crystal & case & theory & remark & peak cross-section of the O K-edge absorption (1st of 2 peaks) [Mb] & peak cross-section of the O K-edge absorption (2nd of 2 peaks) [Mb] \\
\hline
a-InGaZnO$_{4}$ obtained at a quenching rate of 3 K ps⁻¹ & mean spectrum of 8 random O atoms, defect-free, melt-quenched sample 2, broadened by 1 eV, energy scale aligned to the experimental peak of ZnO & LAK with a full core hole on r2SCAN geometries & not checked against measurements; a learned potential made the glass & 0.95 & 0.77 \\